First-principles data

At the DFT-r2SCAN level, Br substituting for S (4-fold site) in V3S4 (P63/m) (1 in 16) shows a lattice parameter a of 9.181 angstrom, a unit-cell edge length c of 3.233 angstrom, an average distance from the impurity site to the 4 nearest atoms of 2.601 angstrom and a relative change in volume per atom of 1.292 %.

According to MGGAC, an As(Ge) center in CoGaGe (Pnma, orthorhombic) (25% As doping) has a density of states within about 0.4 eV of the Fermi energy of 0.555 states/eV per atom.

According to MACE-MPA-0 (machine-learned potential), the (110) surface of EuCrO4 (I41/amd) (10.3 Å film) has a surface energy σ of 0.6 J/m2.

At the DFT (LDA) level, a sheet of Cu2CrS4 (I-42m) (3 layers) shows an electron affinity (EA) of 5.4 eV.

According to r²SCAN+rVV10, MgCu2In (P63/mmc) has a density of states within about 0.4 eV of the Fermi energy of 0.266 states/eV per atom.

According to DFT-HSE06, Ti2RuNiBi2 (I-42d, tetragonal) has a lattice parameter a of 6.117 angstrom, a unit-cell edge length c of 12.19 angstrom, a crystallographic density Dx of 9.806 g/cc, a mean nearest-neighbour distance of 2.593 angstrom and an average distance d_avg from Ni to the 8 nearest atoms of 2.639 angstrom.

At the DFT-PBEsol level, a (100)-oriented TiPt3 surface (I4/mmm, tetragonal) (3.9 Å thin film) shows a density of states within about 0.2 eV of the Fermi energy of 0.956 states/eV per atom.

According to DFT-PBEsol, RbNa4I5 (C2/m) has a calculated minimum vertical band gap of 3.519 eV.